| Formula | Space group | System | Functional | Remark | Result | lab value |
|---|---|---|---|---|---|---|
| CaMg5Sb4 | P-3m1 | - | r2SCAN+rVV10 | - | K0 46 GPa | - |
| (001)-oriented KSe4Ta2 surface | Pm | - | GGA-PBEsol | - | surface energy per unit area 0.24 J/m2 | - |
| S2Sc2Se | Immm | - | r2SCAN meta-GGA | - | atomic volume 22.8 Å³ per atom | - |
| Ge6Nb5Ti5 | Amm2 | - | r2SCAN meta-GGA | - | net magnetization 0.00 Bohr magnetons per atom | - |
| beta-iron(II) molybdate | - | - | r2SCAN+U+rVV10 | - | calculated density 4.39 g/cm3; ΔE vs. competing phases 40 meV atom⁻¹ | density 4.368 g/cm³ (β (MnMoO4 type, monoclinic), X-ray density) |
| Rb2Sn2O3 | R-3m | - | HSE06 hybrid DFT | - | calculated Eg (direct) 1.79 eV; calculated density 4.57 g/cm3; ΔE vs. competing phases -57 meV atom⁻¹ | - |
| AlSiP | P3m1 | temperature: 600, bands: hse06, carriers: electrons, doping: 19 | r2SCAN's bands fitted to HSE06's (with spin-orbit coupling) | - | HSE06+SOC band gap of the bands used 1.61 eV | - |
| FePt5 | Cmmm | - | phonons alone in PBEsol, with the spins held in order, at 300 K | - | phonon-limited electron MFP at 300 K 9.7 nm; ρph(300 K) 13.77 μΩ-cm | - |
| chalcopyrite BeSnAs2 | I-42d | - | evGW0 | - | calculated VBM–CBM gap 1.57 eV | - |
| Nb3W | Fm-3m | - | Eliashberg theory (on r2SCAN's linear response, with PBEsol's spin-orbit correction) | - | intrinsic coherence length ξ0 (r²SCAN, SOC-corrected where applicable) 90 nm; r2SCAN λ⟨ω²⟩ with spin-orbit correction where applied 260 meV²; logarithmic average phonon frequency ω_log in r2SCAN, including any spin-orbit correction 14.6 meV | - |
| As3Ca5 | P63/mcm | - | r2SCAN+rVV10 | - | E_f -1.33 eV/atom | - |
| CrSbO4 (chromium antimonate) | Cmmm | - | Slack's formula on r2SCAN+U's elastic constants | - | lattice thermal conductivity at 300 K from the Slack model 29.2 W/m-K | - |
| SbSc6Se4 | C2/m | - | r2SCAN meta-GGA | - | K0 73 GPa | - |
| Mg2ZnN2 | I4/mmm | - | DD-r2SCANH with spin-orbit coupling | - | lowest direct band-to-band transition energy minus band gap in DD-r2SCANH 0.12 eV | - |
| Cd2B2O5 (cadmium pyroborate) | P-1 | - | Boltzmann equation in r2SCAN | - | proportion of κL due to wave-like phonon tunnelling at 300 K (Boltzmann equation, r2SCAN) 16.31 %; r2SCAN anisotropy ratio (max/min) of the lattice thermal conductivity κL at 300 K 1.54; lattice thermal conductivity along the least conductive direction at 300 K (r2SCAN) 1.99 W/m-K; r2SCAN average phonon linewidth-to-frequency ratio at 300 K 4.2 %; isotropic average of the lattice thermal conductivity tensor at 300 K (Boltzmann transport, r2SCAN meta-GGA) 2.42 W/m-K | - |
| Ruddlesden-Popper Ba2SnO4 | I4/mmm | bands: hse06, direction: fastest, kelvin: 300, field: 300, length: 50, deformation: 0.5 | ensemble Monte Carlo (on r2SCAN's valleys corrected by HSE06, with an input set by hand) | with an input chosen by hand | electron peak velocity v_peak 1.80 10⁷ cm/s; applied field needed to bring electrons to 90% of their highest drift velocity 410 kV/cm; electron drift velocity at 300 kV/cm 1.32 10⁷ cm/s; average electron energy at 300 kV/cm 0.093 eV; transient electron drift velocity averaged over the initial 50 nm at 300 kV/cm 1.27 10⁷ cm/s; Monte Carlo electron mobility along the field 87 cm² V⁻¹ s⁻¹ | - |